At the r2SCAN meta-GGA level, monoclinic NpAc2LaO8 (space group No. 10) shows an E_f of -3.38 eV/atom.

According to r2SCAN+rVV10, MgHgUI6 (space group P312) has a Js of 0.057 T.

At the r2SCAN+U level, ZnCo3Fe8O16 (space group P-4m2) shows a ratio of bulk to shear moduli (K/G) of 2.53, a longitudinal sound velocity vL of 7.35 km/s, a sound velocity vT (shear mode) of 3.74 km/s, a vm of 4.19 km/s, a ΘD of 565 K and a glass limit of κ_lat of 1.7 W/m·K.

According to r2SCAN+rVV10, C10H10F6N2O4 (space group P21/c) has a hole mass along the b-axis of 2.3 m_e and a hole effective mass at 21° from [101] of 3.7 m_e.

According to r2SCAN meta-GGA, tetragonal IrMnCaSi2 (space group No. 119) has a net spin moment of 0.54 μ_B/atom.

According to r2SCAN meta-GGA, tetragonal CuCaSeF (space group No. 129) has a calculated Eg^dir of 1.82 eV.

At the r2SCAN meta-GGA level, monoclinic Sn4AgCo (space group No. 15) shows a DOS at EF with SOC of 0.46 per eV per atom.

At the r2SCAN meta-GGA level, PbZr(PO4)2 (space group C2/m) shows a calculated direct gap Eg,dir with spin-orbit coupling included of 4.40 eV.

At the r2SCAN meta-GGA level, LaPdAuIn (space group R3m) shows an E_f of -0.79 eV/atom.

According to r2SCAN+U, monoclinic VMgLa2O6 (space group No. 14) has a n(O 2p) per atom summed over filled states of 4.9 and a centre of gravity of the occupied O 2p states with respect to the top of the valence band of -3.41 eV.

According to r2SCAN+rVV10, trigonal PtBa6N (space group No. 162) has a Ba-5d N(EF) per eV per Ba atom of 0.51, a Pt-5d N(EF) per eV per Pt atom of 0.047 and a N-2p N(EF) per eV per N atom of 0.24.

According to r2SCAN meta-GGA, orthorhombic BiSc5 (space group No. 65) has an ε2^inter(0.5 eV) of 54, an ε2^inter(0.75 eV) of 46, an ε2^inter(1 eV) of 31, an ε2^inter(1.25 eV) of 21, an ε2^inter(1.5 eV) of 16 and an ε2^inter(2 eV) of 13.

At the r2SCAN+U level, Ag2Ni2SbO6 (space group C2/m) shows a n(Ag 4d) per atom summed over filled states of 9.7, an occupied Ag 4d band centre relative to EF of -2.98 eV, a n(Ni 3d) per atom summed over filled states of 8.2, an occupied Ni 3d band centre relative to EF of -3.04 eV, a n(Sb 5s) per atom summed over filled states of 0.7 and an occupied Sb 5s band centre relative to EF of -8.54 eV.

According to r2SCAN+rVV10, monoclinic C13H9CoN5O5 (space group No. 15) has a VB effective density of states at room temperature of 8e+20 per cm³, a spacing between the uppermost valence band and the next one of like spin of 0.00 eV and a ΔE to VB top of opposite spin of 0.18 eV.

At the r2SCAN meta-GGA level, tetragonal In3Y2Ca (space group No. 123) shows a wavelength of the dip in R(λ) of 720 nm and a dip reflectivity R_dip of 56 %.

According to r2SCAN+rVV10, monoclinic Tl2KRbBr4 (space group No. 10) has a formation energy relative to the convex hull of 24 meV per atom, a cohesive energy per atom of 2.99 eV/atom, a density of 4.80 g/cm3 and a spin-orbit-corrected formation energy per atom of -1.400 eV/atom.

According to r2SCAN meta-GGA, cubic GaZnAuPd (space group No. 216) has an atomic volume of 15.1 Å3/atom.

At the r2SCAN meta-GGA level, orthorhombic CuYPbS3 (space group No. 62) shows an average electron effective mass of 0.82 m_e.

At the r2SCAN meta-GGA level, Ca2MnN3 (space group Cmce) shows a formation energy relative to the convex hull of 0.0 meV per atom, a cohesive energy per atom of 4.61 eV/atom and a density of 3.63 g/cm3.

According to r2SCAN meta-GGA, tetragonal Au3PtSr2Ge4 (space group No. 115) has a wavelength of the dip in R(λ) of 400 nm and a dip reflectivity R_dip of 38 %.

According to r2SCAN shifted to the HSE06 gap, monoclinic Cr5NaSe8 (space group No. 12) has a calculated absorption onset energy minus bandgap of 0.28 eV, a direct absorption edge (α = 10 μm⁻¹) of 1.32 eV, an α_direct at λ = 589 nm of 29 per μm and a limiting efficiency of a 0.5-micrometre-thick solar cell based on the direct absorption spectrum of 21.0 %.

According to r2SCAN meta-GGA, orthorhombic IrMg2Ca (space group No. 62) has an ε2^inter(0.5 eV) of 51, an ε2^inter(0.75 eV) of 40, an ε2^inter(1 eV) of 38, an ε2^inter(1.25 eV) of 30, an ε2^inter(1.5 eV) of 19 and an ε2^inter(2 eV) of 15.

According to r2SCAN+rVV10, orthorhombic Bi2K8Te (space group No. 71) has an average electron effective mass of 0.17 m_e.

At the r2SCAN meta-GGA level, monoclinic LaAcO4 (space group No. 8) shows a bulk modulus B of 121 GPa.

At the r2SCAN+rVV10 level, triclinic AuSbS2 (space group No. 2) shows an average Bader charge of Au of 0.13 e, an average Bader charge of Sb of 1.23 e and an average Bader charge of S of -0.68 e.

At the r2SCAN meta-GGA level, hexagonal InMn2C (space group No. 194) shows an elastic modulus c11 of 272 GPa, an elastic modulus c12 of 70.8 GPa, an elastic modulus c13 of 73.0 GPa, an elastic modulus c33 of 246 GPa and an elastic modulus c44 of 81.7 GPa.

According to r2SCAN+rVV10, K3La2ScSe6 (space group C2/m) has an E_f of -2.00 eV/atom.

At the HSE06 hybrid DFT level, orthorhombic CrSAt (space group No. 59) shows a calculated Eg^dir of 1.11 eV.

At the r2SCAN meta-GGA level, Pd5Se (space group C2/m) shows an elastic modulus c11 of 248 GPa, an elastic modulus c12 of 109 GPa, an elastic modulus c13 of 121 GPa, an elastic modulus c22 of 227 GPa, an elastic modulus c23 of 139 GPa and an elastic modulus c33 of 204 GPa.

According to r2SCAN shifted to the HSE06 gap, Na2HfTe3O12 (space group R-3m) has a long-wavelength refractive index of 1.77, an electronic dielectric constant of 3.12, a refractive index at 589 nm of 1.80, a Δn(λ → ∞) of 0.054, a double refraction for 589 nm light of 0.060 and a νd of 31.

According to r2SCAN meta-GGA, Hf2RuRh (space group Pmma) has a density of states at the Fermi level of 0.70 per eV per atom.

According to r2SCAN+rVV10, Sr2CdAsP (space group Cmc21) has an elastic modulus c44 of 25.1 GPa, an elastic modulus c55 of 37.6 GPa and an elastic modulus c66 of 37.2 GPa.